We ran PBEsol on AuAgF$_6$ (gold silver fluoride) (P312, #149) and found that its G$_{VRH}$ is 13.46 GPa, its aggregate Young's modulus Y (VRH) is 36.28 GPa, its C$_{11}$ is 46.83 GPa, its C$_{12}$ is 27.43 GPa and its C$_{13}$ is 39.80 GPa.